Calculations on N₂H₄* → NH₂NH* + H* on Ru(101̄5) precovered with 1.2 dmbd nm⁻² (1.69 nm² cell, dmbd: 2,3-dimethylbutadiene) with r2SCAN+rVV10//rev-vdW-DF2 (remark: not checked against measurements) yield a ΔE_rxn (species adsorbed separately) of -0.61 eV.